According to r2SCAN0+SOC, CaLa$_{2}$SnO$_{6}$ [R3] has a computed band gap of 6.63 eV. At the GGA-PBEsol level, CaSn$_{3}$Te$_{4}$ [Pm-3m] shows a computed band gap of 0.00 eV.